DFT results

compound, symmetry, method, magnetic moment per atom [μB/atom]
V₄Pd₂C₃, C2/m, DFT-LDA, 0.00
Cs₂Ir₅O₁₀, P-1, r²SCAN, 0.00
actinium(III) oxide, P-3m1, r²SCAN+rVV10, 0.00
Li₂ThN₂, P-3m1, r²SCAN+D4, 0.00